Computed values

When a C atom (in a molecule with no bond to the surface; bonded to 2 O and C) of intact adsorbed CF3COOH on α-cristobalite SiO2(101) with 2.4 OSiMe3 and 2.4 OH per nm² (coverage 0.61 per nm²) is calculated with r²SCAN ΔSCF on r²SCAN+rVV10 geometries (remark: its lab check passed, but had no case like this; one of several forms of this termination; at best metastable, as a reacted form is lower; less sure, as electrons probably drifted into a level that the hole pulls down), the BE(C 1s) relative to E_vac of the surface prior to adsorption (single-line experimental calibration) is 294.89 eV.